First-principles data

fcc Ir (space group Fm-3m), Ge on Ir's site by GGA-PBEsol (remark: this method missed its lab check) → isotropic principal value of the elastic dipole (positive if it expands the crystal) 0.8 eV
gas-phase ion-pair formation e⁻ + WF5(NEt2) → WF5⁻ + NEt2⁺ (rearranged) + e⁻ by r²SCAN-D4//ωB97X-D3(BJ) (remark: not checked against measurements) → thermochemical threshold energy at 0 K 6.40 eV
2H-tungsten diselenide, La dopant on a W site, growth conditions chosen to minimise the dopant's formation energy, chemical potentials of -5.51 eV (La) and -1.24 eV (W) referenced to the elements by r²SCAN+rVV10 with HSE06 band edges (remark: not checked against measurements) → formation energy with Fermi level at valence band top (charge -1) 5.68 eV, formation energy with Fermi level at valence band top (charge -3) 7.86 eV, formation energy with Fermi level in mid gap 4.93 eV
Yb_Al substitutional defect at the 180° DW on (21-30) in wz-AlN, IDB* model, kink interval 2½ cells, step mechanism: kink motion, charge: 0, wall area per defect: 82 Å² by r²SCAN+rVV10 (remark: not checked against measurements) → binding energy to the wall (positive if they attract) 0.045 eV, size of its energy difference between the two domains 0.000 eV
Ga<sub>2</sub>O<sub>3</sub> in the amorphous state, H atom (nearest O at 1.005 and 2.96 Å; its O has Ga at 1.89 Å (which has 4 O), Ga at 2.05 Å (5 O)) at interstitial H (charge 0; as a hydroxyl; nearest metals Ga at 2.1 Å, Ga at 2.4 Å, Ga at 2.6 Å, Ga at 2.9 Å and Ga at 3.4 Å) by r²SCAN (remark: not checked against measurements; a learned potential made the glass; this form is never the stable one in HSE06) → isotropic ¹H hyperfine coupling -4.8 MHz, principal ¹H hyperfine value (smallest in size) -34.3 MHz, principal ¹H hyperfine value (middle in size) -35.0 MHz, principal ¹H hyperfine value (largest in size) 55.1 MHz
α-cristobalite SiO2(101) with 4.9 single silanols per nm², N atom (in C4H12N2Sn; bonded to 2 C and Sn; accepting an H bond from O) of the adsorbed product of the step O-Sn(NMe2)3* + H → O-Sn(NMe2)2* + HNMe2 (earlier: Sn(NMe2)4 binds at O-H and loses NMe2 as HNMe2), coverage 0.61 per nm² by HSE06 ΔSCF on r²SCAN+rVV10 geometries (remark: its lab check passed, but had no case like this; the product may have lower forms) → core-level N 1s binding energy (from the vacuum level of the adsorbate-free surface, calibrated to one measured line) 403.79 eV
Gd,Nb-codoped polar orthorhombic ZrO<sub>2</sub> (Pca2₁) with 3.12% Gd and 3.12% Nb on the cation sites, no applied stress, one quasirandom Zr<sub>30</sub>GdNbO<sub>64</sub> supercell, single-domain homogeneous reversal, Pbcm-mediated, O crossing from one side of the cation planes to the other by GGA-PBEsol (remark: the same calculation in r2SCAN+rVV10 missed its lab check; real films switch at far lower fields) → intrinsic coercive field from the path's steepest slope (forward) 14.3 MV/cm, intrinsic coercive field from the path's steepest slope (backward) 14.6 MV/cm
polar o-phase of ZrO<sub>2</sub> (Pca2₁), 0% biaxially strained (111) film, homogeneous polarization reversal by polar/spacer layer interchange by r²SCAN+rVV10 → volume per cation site (at the transition state) 33.95 Å³, calculated band gap (at the transition state) 4.69 eV
bixbyite yttrium oxide, P dopant on an Y site, substitutional on Wyckoff site 24d with 6 oxygen atoms around it at a mean 2.28 Å, each species in equilibrium with its pure element by HSE (remark: a hybrid suits this metal reservoir poorly; not checked against measurements) → formation energy with Fermi level in mid gap 4.96 eV, most stable charge with Fermi level in mid gap 2 e, formation energy with Fermi level at valence band top (charge +2) -0.69 eV, formation energy with Fermi level at valence band top (charge 0) 6.89 eV
TiSi(210) surface reaction NH<sub>2</sub>* → NH* + H* (Si-terminated slab, cell edges b < c < a) by harmonic transition-state theory on optB88-vdW//rev-vdW-DF2 (remark: the same calculation in rev-vdW-DF2 missed its lab check on barriers) → log10 of the forward rate constant in s⁻¹ (200 °C) 5.2, log10 of the forward rate constant in s⁻¹ (300 °C) 6.5, log10 of the forward rate constant in s⁻¹ (400 °C) 7.5, log10 of the backward rate constant in s⁻¹ (300 °C, per site at unit coverages) 1.3
CH-covered Si-terminated CoSi<sub>2</sub>(111), A = 1.12 nm² by rev-vdW-DF2 (remark: the surface itself rearranges; lies above a mixture of thinner and denser layers in rev-vdW-DF2) → work function (3.6 per nm²) 4.58 eV, mean Bader charge per adsorbate (3.6 per nm²) -1.50 e, work function (5.4 per nm²) 4.50 eV, mean Bader charge per adsorbate (5.4 per nm²) -1.52 e
low-density amorphous InGaZnO<sub>4</sub> (mass density 5.24 g/cm³) containing an F_i defect, fluoride site at q = -1, F–In bond lengths 2.27, 2.29 and 2.32 Å, E<sub>F</sub> at the CBM, referenced to ½F<sub>2</sub> by DD-PBE0 (remark: a learned potential made the glass; not checked against measurements; one site in one model) → formation energy (charge -1) -3.81 eV
SiH2OCH(CH2N(CH3)2)(CH3) adsorbed on Ni/Si-terminated NiSi(111) by rev-vdW-DF2 → net Bader charge on the adsorbate -0.16 e, work function change on adsorption (one adsorbate per 1.16 nm²) -1.59 eV, highest harmonic wavenumber of the adsorbate 3066 cm-1
bond scission of adsorbed COOH that gives COH* and O* on molybdenum (111) by harmonic transition-state theory on r²SCAN+rVV10//rev-vdW-DF2 (remark: the same calculation in rev-vdW-DF2 missed its lab check on barriers) → log10 of the forward rate constant in s⁻¹ (200 °C) 2.8, log10 of the forward rate constant in s⁻¹ (300 °C) 4.6, log10 of the forward rate constant in s⁻¹ (400 °C) 5.8, log10 of the backward rate constant in s⁻¹ (300 °C, per site at unit coverages) -1.6
ferroelectric orthorhombic hafnium oxide, interstitial In atom, minimum-energy geometry along the jump path by GGA-PBEsol (remark: depends on the cell's size; not checked against measurements) → lowest principal value of the elastic dipole (positive if it expands the crystal) (charge +3, Fermi level at the valence band top) 23.7 eV, middle principal value of the elastic dipole (positive if it expands the crystal) (charge +3, Fermi level at the valence band top) 27.8 eV, highest principal value of the elastic dipole (positive if it expands the crystal) (charge +3, Fermi level at the valence band top) 43.6 eV
gaseous n-C3F7I, name: heptafluoro-1-iodopropane by r²SCAN-D4//ωB97X-D3(BJ) → adiabatic ionization energy 9.90 eV